First-principles data

| compound | symmetry | case | theory | result |
|---|---|---|---|---|
| tetragonal CaWO4 | - | +1.5% axial strain in the [001] direction | DFT (r2SCAN) | total energy per atom referenced to zero strain 0.836 meV per atom; σ (uniaxial, tension positive) 1.643 GPa |
| CdZnSe2 | P4/mmm, no. 123 | - | hybrid DFT (HSE06) | electronic density of states near the Fermi level (within about 0.2 eV) 0.172 states/eV per atom; ⟨v_F⟩ 3.352 10⁵ m/s |